Computed values

first intermediate in the aqueous cleavage of the Ge-N bond of GeF3-NH2 (a cluster model of the oxidised surface of a nitride of Ge) by H2O2 (keeping its O-O bond), 3 further explicit waters, etchant at 1 mol/L, associative path; at this point: adduct by B3LYP-D4/C-PCM -> Ge-N bond distance (bond to the leaving group) 1.817 Å, d(Ge–O) of the new bond 2.057 Å, ∠(new bond, bond to LG) 91 degrees